crystal	symmetry	functional	result
pyrolusite (MnO₂)	-	r²SCAN+U	G-modulus 118 GPa; modulus of elasticity 306 GPa
CsK2CuGe4	Pnma	HSE06	calculated E_gap 0.81 eV